Simulation summary

a-InGaZnO (In:Ga:Zn = 4:1:1), In atom (bonded to 5 O; 2.76 Å from the defect) at interstitial H (charge +1; as a hydroxyl; nearest metals In at 2.4 Å, In at 2.8 Å, In at 2.8 Å, In at 2.9 Å and Ga at 3.0 Å)
functional: HSE06 on r2SCAN geometries
remark: such values missed their lab check, which had only other elements; a learned potential made the glass
QCC C_Q for In-115: -211 MHz